DFT results

Within r²SCAN, Cr3GeN (100) (space group P-42_1m, #113) is found to have a work function of 3.6 eV.

Within RPBE, AuPt2 (01-11) (space group P-3m1, #164) is found to have a work function of 5.4 eV.